Simulation summary

Rh2VO6 (space group P42/mnm) was studied in r²SCAN, where its largest local moment equals 0.23 μ_B, its magnetization equals 0.11 T and its spin polarization ratio at the Fermi energy (absolute value) equals 9 %.
Within r²SCAN, La3B2 (space group P21/m) is found to have a mean atomic volume of 24.7 Å³/atom.
CaRu2O6 (space group P-31m) was studied in HSE, where its calculated Eg equals 2.37 eV.
nickel sesquioxide (space group R-3c) (double counting: following, bands: r2scan, kelvin: 600) was studied in r²SCAN+DMFT at 600 K, where its relative contribution of one type of magnetic ion to the states at the poorer band edge (DMFT) equals 0.00 %.
Within r²SCAN, Mn6CoGe (space group Amm2) is found to have a bulk modulus B0 of 91 GPa.
Cu2Sb-type manganese aluminum germanide was studied in r²SCAN, where its bulk modulus B0 equals 110 GPa.
Within r²SCAN+rVV10, BAsO3Se (space group P31) is found to have an E_form of -1.56 eV per atom.
W5Si2 (space group P4/mmm) was studied in r²SCAN, where its E_form equals 0.06 eV per atom.
Cd4TeSeS2 (space group I-42m) was studied in r²SCAN+rVV10, where its mean atomic volume equals 28.1 Å³/atom.
In3Te4Br (space group Cc) was studied in r²SCAN+rVV10, where its E_form equals -0.51 eV per atom.
K4HfTi3Te8 (space group R-3m) (double counting: fixed, bands: pbesol, kelvin: 600) was studied in PBEsol+DMFT at 600 K with a fixed double counting, paramagnetic, where its DMFT-calculated electronic gap of the paramagnet equals 0.0 eV, its mass renormalisation factor within DMFT equals 2.51, its Sommerfeld coefficient γ per formula unit from DMFT equals 122.3 mJ/(mol K²), its largest screened local moment along one axis from paramagnetic DMFT equals 1.19 μ_B and its maximum instantaneous local moment along a single axis (DMFT) equals 1.79 μ_B.
ZnNiCoScO5 (space group P3m1) was studied in r²SCAN+U, where its E_form equals -1.96 eV per atom.
SrInAlO4 (space group Pnma) was studied in r²SCAN+rVV10, where its mean atomic volume equals 14.4 Å³/atom.
BaMnSc2S5 (space group Cmcm) was studied in r²SCAN+U+rVV10, where its mean atomic volume equals 21.7 Å³/atom.
Within r²SCAN, Mg4Sc3Ti5S16 (space group R-3m) is found to have a crystal density of 2.85 g/cm^3, an E_hull (compound itself excluded from the hull) of 45 meV atom⁻¹, a crystal binding energy relative to isolated atoms of 4.96 eV per atom and a DOS at the Fermi level of 0.29 per eV per atom.
Within r²SCAN, a TiNb5C4(001) slab (space group C2/m) is found to have a surface energy per unit area of 2.76 J/m2.
D03 Fe3Ga (space group Fm-3m) (double counting: fixed, bands: r2scan, kelvin: 300) was studied in r²SCAN+DMFT at 300 K with a fixed double counting, where its minimum of the magnetic-ion character at the VBM and at the CBM (DMFT, 0 if gapless or if the gap is set by a wide band) equals 0.00 %.
ZnCrTiSe3S (space group P41) was studied in HSE06+D3, where its mean atomic volume equals 19.9 Å³/atom.
Within GGA-PBEsol, L21 Au2MnIn (remark: the magnetic order is undecided) is found to have a net spin moment of 0.98 Bohr magnetons per atom.
Within r²SCAN+rVV10, PtTi2Te4 (space group C2/m) (remark: the magnetic order is undecided) is found to have a net spin moment of 0.03 Bohr magnetons per atom.
Within r²SCAN, Zn2InN (space group P3m1) is found to have an E_form of 0.20 eV per atom.
Within r²SCAN, Pt3Ge5 (space group Pnma) is found to have a mean atomic volume of 18.1 Å³/atom.
BaAg2Te2O8 (space group P1) was studied in r²SCAN, where its net spin moment equals 0.00 Bohr magnetons per atom.
Within r²SCAN, a LaPtAl(11-22) slab (space group P-6m2) is found to have a surface energy per unit area of 1.04 J/m2.
Within r²SCAN+rVV10, YInW2N6 (space group P21/m) is found to have a net spin moment of 0.00 Bohr magnetons per atom.
In4SnSb2Se (space group I-42m) was studied in r²SCAN+rVV10, where its mean atomic volume equals 33.6 Å³/atom.
PbTiO2 (space group P4/mmm) was studied in r²SCAN+U+rVV10, where its E_form equals -1.90 eV per atom.
titanium arsenide (space group P63/mmc) was studied in GGA-PBEsol, where its crystal density equals 6.08 g/cm^3, its E_hull (compound itself excluded from the hull) equals -91 meV atom⁻¹ and its DOS at the Fermi level equals 0.43 per eV per atom.
Within r²SCAN, LaZrO2 (space group P3) (remark: the magnetic order is undecided) is found to have a largest local moment of 0.05 μ_B, a magnetization of 0.01 T and a spin polarization ratio at the Fermi energy (absolute value) of 4 %.
Cr2Co4P3 (space group P-6) was studied in r²SCAN, where its E_form equals -0.50 eV per atom.
Within r²SCAN, a Mg3MoN4(001) slab (space group Fmm2) (remark: may be polar) is found to have a surface energy per unit area of 1.64 J/m2.
ZnFeAuSe3 (space group P21212) was studied in r²SCAN+rVV10, where its largest local moment equals 3.30 μ_B, its magnetization equals 0.00 T, its spin polarization ratio at the Fermi energy (absolute value) equals 0.00 % and its energy advantage of parallel spin alignment over the best alternative arrangement equals -253 meV per magnetic atom.